| Compound | Case | Theory | Remark | Net spin on the atom (in its Voronoi cell) [electrons] |
|---|---|---|---|---|
| diamond cubic Si | C_i–S_Si pair, charge +1, spin 1/2, about Cs symmetry, nucleus: Si with 4 Si at 2.35 Å, 5.43 Å from the atom with the most spin, mean of 2 alike | PBEsol on HSE06 geometries | another electronic state than HSE06's | 0.006 |